Computed values

* PbNb2O6 (lead niobate) (R3): HSE06 hybrid DFT high-frequency dielectric constant 5.08, refraction index 2.25, Δn 0.009, sub-bandgap reflectance 0.149, α_e 17.0 Å³ per formula unit [expt.: PbNb2O6 (phase not stated): refractive index 2.43 (at 671 nm, middle principal value)]
* Ca3N2 (C2/m): HSE06 hybrid DFT high-frequency dielectric constant 5.23, refraction index 2.29, Δn 0.074, sub-bandgap reflectance 0.153, α_e 12.0 Å³ per formula unit
* vanadium tungsten oxide (V5W3O20) (P1): HSE06 hybrid DFT high-frequency dielectric constant 4.59, refraction index 2.14, Δn 0.151, sub-bandgap reflectance 0.132, α_e 46.2 Å³ per formula unit
* cobalt iron sulfide (Co5FeS8) (F-43m): r²SCAN+U and HSE06 high-frequency dielectric constant 11.0, vibrational part of the static dielectric constant 1.50, refraction index 3.32, Δn 0.000, sub-bandgap reflectance 0.288, α_e 40.8 Å³ per formula unit
* Cs2RuCl6 (caesium hexachlororuthenate(IV)) (Fm-3m): HSE06 hybrid DFT high-frequency dielectric constant 3.22, refraction index 1.80, Δn 0.000, sub-bandgap reflectance 0.081, α_e 26.3 Å³ per formula unit
* wurtz-stannite Cu2FeSiS4: HSE06 hybrid DFT high-frequency dielectric constant 6.49, refraction index 2.55, Δn 0.091, sub-bandgap reflectance 0.190, α_e 22.1 Å³ per formula unit
* CaFeOSe (Pnma): r²SCAN and HSE06 high-frequency dielectric constant 4.91, vibrational part of the static dielectric constant 5.20, refraction index 2.22, Δn 0.136, sub-bandgap reflectance 0.143, α_e 10.1 Å³ per formula unit
* cubic rubidium perchlorate: r2SCAN meta-GGA (remark: has imaginary modes) high-frequency dielectric constant 2.07, refraction index 1.44, Δn 0.000, sub-bandgap reflectance 0.032, α_e 6.90 Å³ per formula unit, highest polar longitudinal optical phonon frequency 1161 cm-1 [expt.: RbClO4 (rhombic): refractive index 1.4701 (single value listed)]
* α-beryllium dihydride: HSE06 hybrid DFT high-frequency dielectric constant 3.11, refraction index 1.76, Δn 0.041, sub-bandgap reflectance 0.076, α_e 2.30 Å³ per formula unit [expt.: BeH2 (phase not stated): refractive index 1.648 (at 589 nm)]
* Pb3Ga10GeO20 (C2/m): r2SCAN meta-GGA high-frequency dielectric constant 3.92, vibrational part of the static dielectric constant 16.9, refraction index 1.98, Δn 0.031, sub-bandgap reflectance 0.108, α_e 52.1 Å³ per formula unit
* SbN2F5 (Immm): HSE06 hybrid DFT high-frequency dielectric constant 1.90, refraction index 1.38, Δn 0.043, sub-bandgap reflectance 0.025, α_e 7.17 Å³ per formula unit
* alpha-potassium tetrahydroaluminate: HSE06 hybrid DFT high-frequency dielectric constant 2.57, refraction index 1.60, Δn 0.010, sub-bandgap reflectance 0.054, α_e 7.47 Å³ per formula unit
* TlNbOBr4 (C2): r²SCAN and r²SCAN+rVV10 high-frequency dielectric constant 5.22, vibrational part of the static dielectric constant 8.59, refraction index 2.28, Δn 0.344, sub-bandgap reflectance 0.153, α_e 26.4 Å³ per formula unit
* strontium calcium telluride (Sr5CaTe6) (C2/m): HSE06 hybrid DFT high-frequency dielectric constant 5.40, refraction index 2.32, Δn 0.001, sub-bandgap reflectance 0.159, α_e 61.6 Å³ per formula unit
* La2O2Se (I4/mmm): r2SCAN meta-GGA high-frequency dielectric constant 5.55, vibrational part of the static dielectric constant 19.4, refraction index 2.36, Δn 0.133, sub-bandgap reflectance 0.163, α_e 14.9 Å³ per formula unit
* silver scandium sulfide (AgScS2) (P-3m1): r2SCAN meta-GGA high-frequency dielectric constant 8.91, vibrational part of the static dielectric constant 16.4, refraction index 2.99, Δn 0.040, sub-bandgap reflectance 0.248, α_e 13.3 Å³ per formula unit
* lithium niobium oxide (LiNb13O33) (C2/m): r2SCAN meta-GGA (remark: has imaginary modes) high-frequency dielectric constant 4.88, refraction index 2.21, Δn 0.132, sub-bandgap reflectance 0.142, α_e 89.1 Å³ per formula unit, highest polar longitudinal optical phonon frequency 1011 cm-1
* potassium sodium iron oxide (KNa2FeO3) (Pnma): r²SCAN+U and HSE06 high-frequency dielectric constant 3.04, refraction index 1.74, Δn 0.057, sub-bandgap reflectance 0.073, α_e 9.94 Å³ per formula unit, highest polar longitudinal optical phonon frequency 733 cm-1
* indium chromium fluoride (In2Cr3F8) (P-1): r²SCAN+U+rVV10 and HSE06 high-frequency dielectric constant 3.45, vibrational part of the static dielectric constant 4.04, refraction index 1.86, Δn 0.451, sub-bandgap reflectance 0.090, α_e 23.5 Å³ per formula unit
* magnesium zinc chromium nitride (MgZn2CrN4) (Pmn2_1): HSE06 hybrid DFT high-frequency dielectric constant 6.69, refraction index 2.59, Δn 0.117, sub-bandgap reflectance 0.196, α_e 14.4 Å³ per formula unit
* CaLaPS (R3m): r²SCAN and r²SCAN+rVV10 high-frequency dielectric constant 7.58, vibrational part of the static dielectric constant 11.6, refraction index 2.75, Δn 0.187, sub-bandgap reflectance 0.218, α_e 16.8 Å³ per formula unit
* lanthanum bismuth oxide (LaBiO3) (R-3): HSE06 hybrid DFT high-frequency dielectric constant 4.57, refraction index 2.14, Δn 0.080, sub-bandgap reflectance 0.131, α_e 11.2 Å³ per formula unit
* magnesium manganese selenide (Mg3MnSe4) (Pmn2_1): HSE06 hybrid DFT high-frequency dielectric constant 4.49, refraction index 2.12, Δn 0.028, sub-bandgap reflectance 0.129, α_e 26.5 Å³ per formula unit
* MgNi2TeO6 (P21/c): r²SCAN+U and HSE06 high-frequency dielectric constant 3.92, vibrational part of the static dielectric constant 12.3, refraction index 1.98, Δn 0.085, sub-bandgap reflectance 0.108, α_e 12.3 Å³ per formula unit